Compound & System & Theory & Remark & Result \\
\hline
hydroxylated monoclinic HfO2(-111), with 2.3 terminal OH and 2.3 bridging OH per nm² & one impact of a neutral 50 eV Ar atom, incident along the normal, aimed at a point 0.1 Å from the highest Hf atom, on a line that passes 1.78 Å from O 0.7 Å below the top and 0.10 Å from Hf 1.7 Å below the top, slab at 0 K, at the moment of the greatest force on the projectile & r2SCAN+rVV10 on r2SCAN geometries & not checked against measurements; the pseudopotentials make the closest collision's repulsion too high; one trajectory, not a mean & potential energy (relative to the slab at rest and the projectile far away) 40.51 eV \\
Al$_{0.67}$Sc$_{0.33}$N in the flat-layer P6_3/mmc-type hexagonal structure (planarity imposed), with Zn on 8.33% and Ti on 8.33% of cation sites & σ = 0, single SQS configuration, Al$_{24}$Sc$_{16}$Ti$_4$Zn$_4$N$_{48}$ & r2SCAN+rVV10 & - & effective coordination number of Zn 4.5; mean bond length of Zn 2.101 Å; effective coordination number of N 4.5; mean bond length of N 2.024 Å \\
reaction Ti(NH2)Cp2* → Ti(NH2)(Cp)* + (Cp)* on N/Ti-terminated TiN(100) & - & harmonic transition-state theory on rev-vdW-DF2 & this method missed its lab check on barriers & log10 of the forward rate constant in s⁻¹ (200 °C) 11.3; log10 of the forward rate constant in s⁻¹ (300 °C) 11.7; log10 of the forward rate constant in s⁻¹ (400 °C) 11.9; log10 of the backward rate constant in s⁻¹ (300 °C, per site at unit coverages) 10.3 \\
a-InGaO (In:Ga = 1:1) & O atom (bonded to 1 In and 3 Ga; to 1 In and 2 Ga without the defect; 2.96 Å from the defect) at interstitial H (charge -1; as H on metal; nearest metals In at 1.8 Å, In at 2.1 Å, Ga at 2.7 Å, In at 3.2 Å and Ga at 3.4 Å) & r2SCAN meta-GGA & not checked against measurements; a learned potential made the glass; usually not the lowest form at this charge; includes a lasting rearrangement of the glass; without the cell's charged background, about 0.2 eV higher per unit of positive charge; with the core hole its sign may differ & initial-state O 1s binding-energy shift (relative to its element's mean in the defect-free film) 0.19 eV; initial-state O 1s binding-energy shift (relative to the same atom without the defect) 0.63 eV \\
second transition state in the aqueous cleavage of the Ge-Ge bond of Ge(OGeH3)(GeH3)2-GeH3 (a cluster model of germanium under its native oxide) by water & 3 further explicit waters, in pure water, associative path; at this point: Ge-Ge breaks & B3LYP-D4/C-PCM & - & Ge-Ge distance (bond to the leaving group) 3.333 Å; magnitude of the imaginary frequency 45 cm-1 \\
OH-terminated amorphous Al$_2$O$_3$ (7.2 OH nm⁻²) & N atom (bonded to 2 C and Mo, and to Al of the surface) of intact adsorbed Mo(NtBu)2(NMe2)2, adsorbed at an areal density of 0.45/nm² & PBEsol ΔSCF on r2SCAN+rVV10 geometries & its lab check passed, but had no case like this; one small patch, and a learned potential made the glass; the surface is metastable, as it has a lower form; at best metastable, as a reacted form is lower; a bond of the surface opens & core-level N 1s binding energy (from the vacuum level of the adsorbate-free surface, calibrated to one measured line) 404.12 eV \\
the reaction SiF2N(CH3)2* → SiFN(CH3)2* + F* on Ni/Si-terminated NiSi(010) (axes b < a < c) & - & harmonic transition-state theory on optB88-vdW//rev-vdW-DF2 & the same calculation in rev-vdW-DF2 missed its lab check on barriers & log10 of the forward rate constant in s⁻¹ (200 °C) 7.3; log10 of the forward rate constant in s⁻¹ (300 °C) 8.3; log10 of the forward rate constant in s⁻¹ (400 °C) 8.9; log10 of the backward rate constant in s⁻¹ (300 °C, per site at unit coverages) 4.6 \\
clean Mo(110) surface & C atom (bonded to N and 3 C; one of 2 alike) of intact adsorbed W(NtBu)2(NMe2)2, adsorbed at an areal density of 0.65/nm² & r2SCAN on r2SCAN+rVV10 geometries & partly dissociated, with a bond stretched by over 18%; at best metastable, as a reacted form is lower & Bader charge of C (ground state) 0.42 e; Bader charge of C (with the core hole, counting its charge) -0.66 e; adsorbate's gain of Bader electrons with the core hole (which overstates the charge transfer) 0.64; range of the initial-state C 1s shifts over the like atoms (highest less lowest) 0.10 eV \\
nitrogen vacancy with an added sulfur atom near the interface of Al$_2$O$_3$ deposited on GaN(0001) & interface 1 (Al$_2$O$_3$ on Ga-polar GaN(0001)), 1.5 Å into the GaN & HSE06 hybrid DFT & one site in one model; the defect moves or rebonds away from this site; includes a wider rearrangement of the stack; not checked against measurements & passivation reaction energy (negative if exothermic) exchanging atoms with orthorhombic S8 (Fermi level at mid-gap of GaN) -1.31 eV; passivation reaction energy (negative if exothermic) from H2S, releasing H2 (Fermi level at mid-gap of GaN) -0.89 eV \\
vacant O site near the boundary between SiO$_2$ and GaN(1-100) & 2-coordinated site (all Si) in amorphous SiO$_2$, 5.4 Å away from interface 1 & HSE06 hybrid DFT & one site in one model & net spin moment (charge state 0) 0.00 μB; shortest distance across the vacancy, Si-Si (charge state 0) 2.39 Å \\
an O dangling bond (backed by one Ge) with added H near the interface of GeO2 on Ge(110) & 1.6 Å into the amorphous GeO2 from interface 1 & HISS & one site in one model; a nearby site is lower; a lower state of another sort isn't counted; a lower structure may be missing; not checked against measurements & binding energy (positive if bound) relative to a free H atom (Fermi level at the CBM of Ge) 3.82 eV \\
a-InZnO (In:Zn = 1:3) & Zn atom (bonded to 4 O; 1.95 Å from the defect) at an O vacancy (charge +2; the missing O was bonded to 4 Zn; nearest metals Zn at 1.9 Å, Zn at 2.1 Å, Zn at 2.4 Å, Zn at 2.9 Å and Zn at 2.9 Å) & r2SCAN meta-GGA & not checked against measurements; a learned potential made the glass; without the cell's charged background, about 0.2 eV higher per unit of positive charge; with the core hole its sign may differ & initial-state Zn 1s binding-energy shift (relative to its element's mean in the defect-free film) -0.11 eV; initial-state Zn 1s binding-energy shift (relative to the same atom without the defect) -0.04 eV \\